Compound; Symmetry; Case; Theory; Result
Nb4O9(O2); P1; -; DFT-r2SCAN; bulk modulus 129 GPa
K2VSbSeS4; Pnma; -; r2SCAN+rVV10; "elastic shear modulus 8 GPa; E-modulus 21 GPa"
antiperovskite Ni3CuN; -; -; DFT-r2SCAN; "maximum atomic magnetic moment μ_max 0.32 Bohr magnetons; net magnetization 0.25 T; absolute spin polarisation at the Fermi level 46 %; energy gain of the FM state over the most stable alternative spin configuration 10 meV per magnetic atom"
Ta2TcB2(111) surface; Cmmm; -; RPBE; Ead of N using RPBE -1.37 eV
W2Ru5SiB2; P4/mbm; -; DFT-r2SCAN; computed E_gap 0.00 eV
KLiSbH; P4/nmm; -; DFT-HSE06; "computed lowest direct bandgap 1.54 eV; computed electronic band gap Eg with SOC included 1.31 eV"
In2Hf3O9; C2; carriers: electrons; HSE06 with spin-orbit coupling where it matters, over all directions; electron effective mass m* 0.46 m0
lithium antimonate; Pnna; -; r2SCAN+rVV10; computed E_gap 3.17 eV